Calculated properties

Formula	Space group	Method	Result
ScNi₂P₂	Pnma	DFT-r2SCAN	modulus of rigidity 52 GPa; E-modulus 139 GPa
LiSrAs	P6₃/mmc	r²SCAN+rVV10	minimum directional electron effective mass 0.35 m₀; m*_e along the heaviest axis 1.08 m₀; interband spacing to the next-higher band at the electron band edge 0.57 eV; minimum CB to CB+1 separation ΔE_min around the CBM 0.35 eV; magnitude of the exchange splitting of the conduction band edge 0.00 eV; m_h* along the lightest direction 0.40 m₀